Computed values

Compound  Case  Method  Remark  Result
otherwise H-covered Si(001)-2×1  band of the symmetric Ge-H stretch of GeH3 bonded to Ge (2 modes per cell) at the reacting site after the step Ge2H6(g) → GeH3* + GeH3* (at neighbouring atoms of two dimers in one row (bare Ge and bare Ge)), 2.4 nm² cell  GGA-PBEsol  not checked against measurements; the product may have lower forms; rough, from few k-points  total in-plane IR intensity per cell (both components added) 87 km/mol
amorphous SiO2 with 4.1 OH/nm²  band of the bend of OH bonded to Si (mixed with the Si-O stretch of OH bonded to Si; motion of the slab's own bonds; the higher in wavenumber of 2 such; one mode per cell) at the reacting site before the step O-H* + SiPh(OMe)3 → O-SiPh(OMe)2* + MeOH, 1.5 nm² cell  rev-vdW-DF2  not checked against measurements; one small patch, and a learned potential made the glass; less sure, as it couples to atoms that were held  infrared intensity I_⊥ (per cell, field perpendicular to the surface plane) 87 km/mol
β-Si3N4(0001) functionalized with NH2 at 6.0/nm² and NH at 6.0/nm²  band of the bend of NH bonded to two Si (mixed with the antisymmetric Si-N stretch of NH bonded to two Si; the 2nd highest in wavenumber of 3 such; one mode per cell) at the reacting site after the step Mo(CO)6 → Mo(CO)5* + CO, 1.5 nm² cell  r2SCAN+rVV10  not checked against measurements; the product may have lower forms  infrared intensity I_⊥ (per cell, field perpendicular to the surface plane) 11 km/mol
Ge(100)-(2×1), with one H on each dimer atom  band of the symmetric Mo-O stretch of O bonded to Mo (one mode per cell) at the reacting site after the step Ge-H* + MoO2Cl2 → Ge-MoO2Cl* + HCl, 1.3 nm² cell  GGA-PBEsol  not checked against measurements; the product may have lower forms; rough, from few k-points  total in-plane IR intensity per cell (both components added) 95 km/mol
hydroxylated α-Al2O3(0001) with a bridging OH density of 15.3 nm⁻²  band of the symmetric C-H stretch of CH3 bonded to N (2 modes per cell) at the reacting site after the step O-H* + SiMe2(NMe2)2 → O-SiMe2(NMe2)* + HNMe2, 1.4 nm² cell  r2SCAN+rVV10  not checked against measurements; the product may have lower forms  infrared intensity I_⊥ (per cell, field perpendicular to the surface plane) 150 km/mol